1. orthorhombic Co₂GeZn [Cmmm]: DFT-HSE06 density of states within about 0.4 eV of the Fermi level 0.370 states/eV per atom, highest zone-centre vibration of the computed cell 287.8 cm⁻¹
2. tetragonal Al₂Nb₅V [I4/mmm]: PET-OMat-S (machine-learned potential) formation energy -0.14 eV/atom
3. monoclinic AsIn₃S₃ [Cm]: DFT-r2SCAN volume 28.1 Å³/atom
4. trigonal BGe₂Mo₆ [P3̄1m]: PET-MAD-S 1.6 (machine-learned potential) elastic constant C44 69.25 GPa, highest zone-centre vibration of the computed cell 682.3 cm⁻¹, Poisson's ratio (Hill average) 0.326, longitudinal speed of sound in a polycrystal 5.156 km/s, transverse speed of sound in a polycrystal 2.622 km/s, elastic Debye temperature 344.4 K
5. BaCaH2O2At2 [Cm]: DFT-HSE06 density 5.053 g/cm³, mean distance to the nearest neighbour 1.893 Å, lattice constant a 12.77 Å, lattice constant b 4.418 Å, lattice constant c 7.830 Å, β of the conventional cell 110.1 °
6. tetragonal BiIn₂P [P4̄m2]: DFT (LDA) volume 30.0 Å³/atom
7. In2AlAs3 [Cm], on the lattice of In2AlSb3: DFT-PBEsol density of states within about 0.2 eV of the Fermi level 0.378 states/eV per atom
8. cubic CuHfMoZr [F4̄3m], keeping the HfZrMoIr lattice: PET-OMat-S (machine-learned potential) (remark: without LO-TO splitting) highest zone-center phonon frequency 190 cm-1
9. MnP-type NiSi [Pnma], +4.5% biaxial strain in the (001) plane: DFT-PBEsol phonon-limited resistivity at 300 K 11.9 μΩ cm; vs measured: unstrained NiSi (Pnma): resistivity 10.5 μΩ cm (298 K)
10. monoclinic PtSi₄TiZr₂ [Pm]: DFT (LDA) (remark: doubtful: it includes the strain energy of another functional's geometry) formation energy -0.76 eV/atom
11. tetragonal IrPt₄ [I4/m]: DFT (LDA) density of states within about 0.2 eV of the Fermi level 1.513 states/eV per atom
12. monoclinic Cs₃Cu₂P₂Rb [Pm], (100) plane strained biaxially by -3.6%: DFT-PBEsol lowest optical phonon at the zone centre (negative if imaginary) 42.64 cm⁻¹
13. hexagonal NbS₂Te₂W [P6̄m2], keeping the TiWS₂Te₂ lattice: DFT-HSE06 density of states within about 0.2 eV of the Fermi level 0.603 states/eV per atom
14. rhombohedral Hg₅SeTe₄ [R3m]: r2SCAN+rVV10 formation energy -0.16 eV/atom
15. RbIn4I5 [I4/m], +2.25% biaxial strain in the (001) plane: PET-OMAD-S (machine-learned potential) energy relative to the unstrained cell 5.252 meV/atom, mean in-plane stress, positive in tension 0.849 GPa
16. AlB2-type magnesium diboride: DFT-r2SCAN density of states within about 0.2 eV of the Fermi level 0.218 states/eV per atom, mean Fermi velocity 8.712 10⁵ m/s
17. trigonal MgSe₆Zn₅ [P3m1]: DFT-PBEsol lowest optical phonon at the zone centre (negative if imaginary) 28.14 cm⁻¹, mean electronic relative permittivity 6.808, long-wavelength refractive index (mean over directions) 2.609, birefringence (extraordinary less ordinary index) -0.013
18. orthorhombic AsRuSb [Pmn2₁]: MS1 formation energy -0.38 eV/atom
19. cubic CaCu₂In [Fm3̄m]: PET-OMAD-S (machine-learned potential) (remark: without LO-TO splitting) highest zone-center phonon frequency 231 cm-1
20. tetragonal AgClCs₂ [P4/mmm]: DFT-PBEsol static dielectric constant 9.5
21. orthorhombic NiSn₄ [Fmmm]: DFT-HSE06 formation energy -0.04 eV/atom
22. monoclinic AsCa₃I₂MgP [Pm]: HISS+SOC volume 29.6 Å³/atom
23. tetragonal AlMgPt₂ [I4/mmm], keeping the MgPt₂In lattice: DFT-HSE06 density of states within about 0.2 eV of the Fermi level 0.187 states/eV per atom, mean Fermi velocity 12.84 10⁵ m/s
24. tetragonal ScTiZn [P4/nmm]: DFT-PBEsol volume 17.7 Å³/atom